pseudomorphic Co on Ni(110) by rev-vdW-DF2 (remark: the same calculation in r2SCAN+rVV10 missed its lab check on wetting) -> energy per atom to add monolayer 1 from the unstrained bulk metal (negative if it wets) 0.12 eV, energy per atom to add monolayer 2 from the unstrained bulk metal 0.02 eV, energy per atom to add monolayer 3 from the unstrained bulk metal -0.01 eV, change in surface energy from the first monolayer, against the bulk metal 0.22 J/m², binding energy per atom of the first monolayer against free atoms (positive if bound) 5.05 eV, energy per atom to bury the first monolayer under the substrate's top layer -0.14 eV
O vacancy near the interface of SiO2 on the polar faces of GaN, 0.7 Å into amorphous SiO2 from interface 1 (Ga face, (0001), of GaN), site bonded to 2 Ga + 1 Si by HSE (remark: one site in one model; one charge is only metastable; this method missed its lab check) -> vertical level above valence band of GaN (charge -1 to 0) 2.22 eV, relaxation energy after the vertical transition (charge -1 to 0) 1.14 eV, mass-weighted displacement ΔQ between the charge states (0/-1) 4.0 amu^½ Å
alpha-quartz silicon dioxide [P3_221], hafnium-for-silicon substitution next to an oxygen monovacancy, charge -1, spin 1/2, about C1 symmetry, nucleus: O with 2 Si at 1.60 to 1.62 Å, 3.58 Å from the atom with the most spin by PBEsol on HSE06 geometries (remark: a lower, rearranged state exists) -> isotropic ¹⁷O hyperfine coupling a -16.7 MHz, axial ¹⁷O hyperfine coupling b (A∥ = a + 2b) -0.89 MHz, quadrupole coupling eQVzz/h of ¹⁷O -5.19 MHz, net spin on the atom (in its Voronoi cell) 0.033 electrons
the reaction Ti(CH3)* + H* → Ti* + CH4* on Al-terminated γ-TiAl(110) by rev-vdW-DF2 (remark: the saddle is only one stage's, and another may be higher; DFT didn't follow the whole path) -> Ti-C distance in the transition state (breaking bond) 2.12 Å, C-H distance in the transition state (forming bond) 1.54 Å, magnitude of the transition state's imaginary frequency (rigid slab) 991 cm-1, net Bader charge on the adsorbate in the transition state 0.23 e, zero-point correction to the forward barrier -0.03 eV
bare Ge(100), with buckled dimers (p(2×2)), Si atom (in Cl3Si; bonded to 3 Cl, and to Ge of the surface) of reacted SiCl4 (split into Cl3Si (on Ge) and Cl (on Ge)), coverage 0.78 per nm² by r2SCAN ΔSCF on r2SCAN+rVV10 geometries (remark: not checked against measurements; other products may be lower) -> core-level Si 2p3/2 binding-energy shift (relative to Si bonded to 4 Cl in gaseous SiCl4) -3.12 eV, initial-state part of the Si 2p3/2 shift (relative to Si bonded to 4 Cl in gaseous SiCl4) -0.95 eV, final-state (screening) part of the Si 2p3/2 shift (relative to Si bonded to 4 Cl in gaseous SiCl4) -2.17 eV
clean (010)-oriented NiSi surface (Pnma convention, b shorter than a and c), surface Ni atom (bonded to H and 4 Si; 0.2 Å above the adsorbate-free surface's top heavy atom) beside intact adsorbed SiHMe3, adsorbate coverage of 0.89 per nm² by r2SCAN ΔSCF on r2SCAN+rVV10 geometries (remark: its lab check passed, but had no case like this; the thin slab distorts; the surface is metastable, as it has a lower form; its calibration, in a metal, may not carry over) -> core-level Ni 2p3/2 binding energy (from the Fermi level, calibrated to one measured line) 853.08 eV
amorphous In-Zn oxide (In:Zn = 1:1), In atom (bonded to 5 O at 2.08 to 2.14 Å), defect-free, quenched sample 1 by LAK on r2SCAN geometries (remark: such values missed their lab check, which had only other elements; a learned potential made the glass) -> quadrupole coupling C_Q of ¹¹⁵In 151 MHz
near-interface oxygen vacancy in a-Al2O3/a-InGa3Zn2O8, 4.9 Å into the amorphous InGa3Zn2O8 from interface 1, total charge +1, reaction: H in the O vacancy → the vacancy + H on a nearby anion by HSE (remark: one path at one site in one model; not checked against measurements) -> forward barrier 0.74 eV, reverse barrier 0.68 eV, reaction energy (final less initial state) 0.06 eV
Rh(111) with adsorbed CH4 and no other surface species or termination layer, undissociated, 1.01 molecules/nm² by r2SCAN+rVV10 -> shortest bond from adsorbate H to surface Rh 2.40 Å, largest change in C-H bond length on adsorption 0.012 Å
an O vacancy with added H near the interface of amorphous Al2O3 on amorphous InGaZnO4, 1.2 Å into the amorphous Al2O3 from interface 1 by r²SCAN (remark: one site in one model; a metastable level in HSE06; the glass itself may hold the carrier; the passivant doesn't stay bonded at the defect; includes a wider rearrangement of the stack; the same calculation in HSE06 missed its lab check) -> transition level above valence band of amorphous InGaZnO4 (+2/+1) 1.09 eV
reaction Ir(cod)(Cp)* + O* → Ir(cyclo[CCHCHCHCH])(cod)* + OH* on Ir(211), cod: 1,5-cyclooctadiene by r2SCAN+rVV10//rev-vdW-DF2 (remark: the same calculation in rev-vdW-DF2 missed its lab check) -> activation barrier from the separately adsorbed reactants 1.47 eV
interstitial H in amorphous InGaZnO4 (cooled at 3 K/ps), charge +1, as a hydroxyl whose O is bonded to Zn at 2.02 Å, In at 2.15 Å, In at 2.46 Å, with the next O 2.21 Å from H by r²SCAN (remark: a learned potential made the glass; this method's wavenumbers just missed their lab check) -> harmonic O-H stretch wavenumber 3669 cm-1, O-H bond length 0.969 Å, Bader charge of H 0.57 e
a-Ta3N5, reaction Ta-N + HF → Ta-F + H-N of one molecule with one Ta-N bond, reaction product for a single bond of length 2.11 Å selected for low TS energy, target Ta bound to 7 N, departing N bound to 3 Ta at 91° and 138° from the bond by r2SCAN+rVV10 (remark: a learned potential made the glass; other bonds change too; the molecule splits at another bond first; the attacked bond doesn't fully break) -> distance from the attacked Ta to the leaving N 2.25 Å, distance from the attacked Ta to the molecule's F 2.21 Å, distance from the molecule's F to the transferred H 1.83 Å, distance from the leaving N to the transferred H 1.03 Å
4H-carborundum [P6_3mc], fluorine-for-carbon substitution next to a carbon monovacancy, 4H polytype, charge state +1, at the C site with 4 Si neighbors at 1.89 Å and the C site with 4 Si neighbors at 1.88–1.90 Å by r²SCAN (remark: such values missed their lab check; the frozen core may make Si's shifts 10 to 20% too large) -> initial-state Si 2p binding-energy shift from the perfect crystal (one atom 1.6 Å from the defect's centre) 0.71 eV, initial-state Si 2p binding-energy shift from the perfect crystal (one atom 2.2 Å from the defect's centre) 1.17 eV, initial-state Si 2p binding-energy shift from the perfect crystal (mean over 2 atoms 2.5 Å from the defect's centre) 0.54 eV, initial-state Si 2p binding-energy shift from the perfect crystal (mean over 2 atoms 3.0 Å from the defect's centre) 0.66 eV, initial-state Si 2p binding-energy shift from the perfect crystal (one atom 3.3 Å from the defect's centre) 0.39 eV
cubic boron monoarsenide, chromium at an interstitial site, neutral charge state by HSE06 (partly with r2SCAN force constants) + T-matrix and Boltzmann transport (remark: the same calculation in r2SCAN missed its lab check; from a small supercell, whose images affect the defect strongly) -> lattice thermal conductivity at 300 K (1e17 defects/cm³) 1550 W/(m K), lattice thermal conductivity at 300 K (1e18 defects/cm³) 1140 W/(m K), lattice thermal conductivity at 300 K (1e19 defects/cm³) 407 W/(m K), lattice thermal conductivity at 300 K (1e20 defects/cm³) 125 W/(m K), lattice thermal conductivity at 300 K (1e21 defects/cm³) 50.8 W/(m K)
sinoite (disilicon dinitride oxide), nitrogen monovacancy, charge +2, spin 1/2, about C1 symmetry, nucleus: Si with 1 O at 1.67 Å and 3 N at 1.71 to 1.72 Å, 5.17 Å from the atom with the most spin by DD-PBE0 on HSE06 geometries (remark: this charge is never the stable one) -> net spin on the atom (in its Voronoi cell) 0.004 electrons